iron gallium fluoride (FeGaF₆) (R3̄, rhombohedral) (for T = 300 K) was studied in r²SCAN+U, where its 50% thermal conductivity accumulation frequency equals 79 1/cm and its 90% thermal conductivity accumulation frequency equals 232 1/cm.